DFT results

mBEEF gives BaPb2Sc4O9 (R-3m) an electron effective mass m* of 0.38 m_e.

DFT (PBEsol) predicts that MgAgCl3 (R-3) has an electron effective mass m* of 0.32 m_e.